Computed values

Formula  Symmetry  System  Functional  Remark  mh* (harmonic average over directions) [m_0]
Sn2Cd2SiO8  C2/m  pressure: 10 GPa  r2SCAN meta-GGA  doubtful: the cells may differ in a second way, such as a distortion that only some of them made, so their differences needn't come from the stated change  2.471